* α-cristobalite SiO$_{2}$(101) surface with 4.9 single silanol groups/nm², reaction O-H* + TiCp(NMe2)3 → O-Ti(C5H5)(NMe2)2* + HNMe2 (first ligand exchange), 1.63 nm² cell: RPBE//r²SCAN+rVV10 (remark: not checked against measurements; includes a rearrangement after desorption) gaseous product desorption energy -1.33 eV
* OH-terminated 4H-SiC(0001) (one OH per surface Si), reaction O-H* + Ti(NMe2)4 → O-Ti(NMe2)3* + HNMe2 (first ligand exchange), 0.98 nm² cell: RPBE//r²SCAN+rVV10 (remark: not checked against measurements; includes a rearrangement after desorption; on the hexagonally stacked one of this polytype's two terraces) product desorption energy -1.39 eV